Computed values

## Pd, biaxially strained by -1.6% in the (110) plane
GFN1-xTB (tight binding) results
energy relative to the unstrained cell: 1.319 meV/atom
mean in-plane stress, positive in tension: -1.399 GPa

## ruthenium indium silicide Ru3InSi2 in P4/mmm
DFT-HSE06 results
remark: doubtful: it includes the strain energy of another functional's geometry
energy of formation: -0.62 eV/atom

## intermetallic CaLa2In in P4/mmm
DFT-PBEsol results
resistivity times mean free path, ρλ (in the basal plane): 13.53 10⁻¹⁶ Ω m²
resistivity times mean free path, ρλ (along c): 29.42 10⁻¹⁶ Ω m²

## RuTi3CN3 in R3m
DFT-HSE06 results
density of states within about 0.2 eV of the Fermi level: 0.370 states/eV per atom

## yttrium palladium phosphide YPdP in P6_3/mmc
DFT-HSE06 results
volume: 18.6 Å³/atom

## Hg5Se2Te3 in R3m, uniaxial strain ε = -0.75% along [1-100]
Stillinger-Weber (force field) results
energy relative to the unstrained cell: 0.246 meV/atom
uniaxial stress, positive in tension: -0.318 GPa

## intermetallic CdLa3Y2 in P4/mmm
DFT-PBEsol results
energy of formation: -0.07 eV/atom

## cesium potassium bromide CsK2Br3 in I4/mmm
SevenNet-l3i5 (machine-learned potential) results
shear modulus (Hill average): 3.99 GPa
Young's modulus (Hill average): 10.74 GPa
energy relative to the P-3m1 structure: 18.70 meV/atom
Poisson's ratio (Hill average): 0.346
longitudinal speed of sound in a polycrystal: 2.410 km/s
transverse speed of sound in a polycrystal: 1.170 km/s

## BaInSiF in P4/nmm
DFT-HSE06 results
density of states within about 0.2 eV of the Fermi level: 0.099 states/eV per atom

## molybdenum mercury indium fluoride MoHgInF6 in P312
optB86b-vdW+U+SOC results
remark: doubtful: the gap is so narrow that the bands may be crossed or inverted
calculated band gap: 0.05 eV

## ZnCd2HgS4 in P-42m
Stillinger-Weber (force field) results
bulk modulus: 66 GPa

## GeAs4STe6 in P-3m1
rVV10 results
lowest optical phonon at the zone centre (negative if imaginary): -57.39 cm⁻¹

## InCu2SbO6 in R3
DFT-PBEsol results
energy of formation: -1.08 eV/atom

## magnesium gallium tin nitride MgGa2SnN4 in I-42m
GW (G0W0@r2SCAN) results
calculated smallest direct gap: 2.506 eV

## Ti3Mo2Si2C7 in R3m, -1.5% biaxial strain in the (0001) plane
HSE12 results
energy relative to the unstrained cell: 6.999 meV/atom
mean in-plane stress, positive in tension: -6.475 GPa

## intermetallic LaTiPt2Zn in I-4m2, biaxially strained by +0.75% in the (100) plane
DFT (LDA) results
density of states within about 0.2 eV of the Fermi level: 1.097 states/eV per atom

## cesium rubidium gold antimonide CsRb2Au3Sb2 in R-3m
DFT-r2SCAN results
hole mass (harmonic mean over directions): 0.476 m_e

## β-WB, uniaxial strain ε = +1% along [001]
DFT-PBEsol results
lowest optical phonon at the zone centre (negative if imaginary): 158.6 cm⁻¹

## cadmium hafnium nitride CdHfN2 in I4_1/amd
WC results
volume: 12.6 Å³/atom

## C5Sb4 in R3c
r2SCAN+D3(BJ) results
lowest optical phonon at the zone centre (negative if imaginary): -353.9 cm⁻¹

## solid hydrogen peroxide (HO), at 4 GPa
HSE06+D3 results
change in volume: -12.49 %

## Ga2Na2SeTe3 in C2
SevenNet-l3i5 (machine-learned potential) results
shear modulus (Hill average): 5.31 GPa
Young's modulus (Hill average): 14.72 GPa
Poisson's ratio (Hill average): 0.385
longitudinal speed of sound in a polycrystal: 2.647 km/s
transverse speed of sound in a polycrystal: 1.143 km/s
elastic Debye temperature: 119.8 K

## cesium mercury telluride Cs2HgTe2 in I4/mmm
DFT-PBEsol results
extinction coefficient at 193 nm: 1.427
long-wavelength refractive index (mean over directions): 1.950

## antiperovskite Sr3PbO in Pm-3m, +2% biaxial strain in the (110) plane, other dimensions held
DFT-PBEsol results
energy relative to the unstrained cell: 7.393 meV/atom
mean in-plane stress, positive in tension: 2.130 GPa

## Cu2GeS2Se in Imm2, biaxially strained by +0.5% in the (001) plane
MACE-MPA-0 (machine-learned potential) results
remark: without LO-TO splitting
top optical phonon: 325 cm-1

## Nb3Se2Te4 in P3m1
r2SCAN+rVV10+SOC results
calculated band gap: 0.00 eV

## intermetallic AgCuSn in P-6m2
DFT-HSE06 results
density of states within about 0.2 eV of the Fermi level: 0.225 states/eV per atom
mean Fermi velocity: 11.03 10⁵ m/s
elastic constant C11: 120.9 GPa
elastic constant C12: 82.69 GPa
elastic constant C13: 44.93 GPa
elastic constant C33: 110.0 GPa

## scandium zinc rhodium oxide ScZnRhO4 in Imma, biaxially strained by -0.75% in the (100) plane
DFT-PBEsol results
volume: 11.1 Å³/atom

## Cs3H2F in Fmmm
HISS results
calculated band gap: 4.00 eV

## gallium aluminum nitride GaAl3N4 in P-4m2, biaxially strained by -2.4% in the (001) plane
PET-OMAD-S+D3(BJ) (machine-learned potential) results
volume: 10.3 Å³/atom

## strontium lutetium silver selenide SrLuAgSe3 in Cmcm
DFT-HSE06 results
calculated smallest direct gap: 2.419 eV

## Mg2AsP7 in P1, biaxially strained by -1% in the (001) plane
DFT-PBEsol results
remark: without LO-TO splitting
top optical phonon: 474 cm-1